We ran DFT (PBEsol) on a neutral vacant aluminum site (VAl) in monoclinic Na3AlGeSe (space group No. 9) (cell size N_atoms = 24) (remark: doubtful: the moment doesn't fit the electron count, so bands are partly filled on this k-mesh) and found that its total spin magnetic moment of the cell is 0.778 μB and its maximum site-projected spin moment is 0.053 μB. We ran DFT (PBEsol) on a neutral vacant cadmium site (VCd) (site 1 of 3) in trigonal Cd3Zn3S5Se (space group No. 156) (cell size N_atoms = 36) (remark: doubtful) and found that its total spin magnetic moment of the cell is 0.155 μB and its maximum site-projected spin moment is 0.034 μB.